DFT results

C2H2 adsorbed on Si/Ti-terminated C54-TiSi2(131) (axes a < b < c)
functional: rev-vdW-DF2
zero-point energy change on adsorption: 0.11 eV
net Bader charge on the adsorbate: -1.61 e
work function change on adsorption (one adsorbate per 1.11 nm²): -0.17 eV
highest harmonic wavenumber of the adsorbate: 3010 cm-1

amorphous In-Ga-Zn oxide (In:Ga:Zn = 3:1:1), O atom (bonded to 3 In and 1 Zn; 3.03 Å from the defect) at an O vacancy (charge 0; the missing O was bonded to 4 In; nearest metals In at 1.9 Å, In at 2.3 Å, In at 2.6 Å, In at 2.6 Å and In at 2.8 Å)
functional: HSE06 on r2SCAN geometries
remark: such values missed their lab check; a learned potential made the glass; it may ionize in a larger cell
quadrupole coupling C_Q of ¹⁷O: -1.27 MHz

NiSi (space group Pnma), vanadium substituting for Si, element-rich limits at μ$_{i}$ = μ$_{i}$(pure element) or where a vacancy formation energy reaches zero, other compounds neglected
functional: r2SCAN
remark: not checked against measurements
solution energy (Ni-rich, V from bulk V): 0.52 eV
solution energy (Si-rich, V from bulk V): 1.47 eV

Al$_{2}$Pt (space group Fm-3m), vacancy-mediated migration of Ca, occupying the Al lattice site, associated with a missing Al atom
functional: optB86b-vdW on r2SCAN geometries
remark: the same calculation in r2SCAN missed its lab check
activation energy of diffusion at a fixed vacancy concentration: 0.33 eV